monoclinic InGaSnO₅ [#10] by r2SCAN -> theoretical density 6.20 g/cm³, formation energy with respect to competing phases 15 meV per atom, cohesive energy 4.76 eV atom⁻¹
galenobismutite (PbBi₂S₄) by r²SCAN+rVV10 -> G-modulus 22 GPa, Young's modulus 55 GPa